Task: estimate the r²SCAN+U+rVV10 result for Fe3(PO4)2·8H2O (C2/m).
Answer: density-of-states mass of conduction electrons 14 m₀, N_c at 300 K 1.3e+21 per cm³, ΔE to next CB (same spin) 0.03 eV, opposite-spin CB edge relative to the overall CB minimum 0.01 eV, hole DOS mass m_dh 32 m₀ and effective DOS N_v (T = 300 K) 4.5e+21 per cm³

Q: What does DFT-r2SCAN give for SrYNi10 (Pmmm)?
A: The ΔE_f is -0.1 eV/atom.

Task: estimate the DFT-r2SCAN result for BaTiGe2O7 (C2).
Answer: electron effective mass along a direction 6° from [101] 3.9 m₀, electron effective mass along a direction 17° from [10−1] 13 m₀ and m_e*[010] 32 m₀

Task: estimate the DFT-r2SCAN result for Sc6FeGe2 (P-62m).
Answer: d ln M/d ln V 1.15 and K 79.1 GPa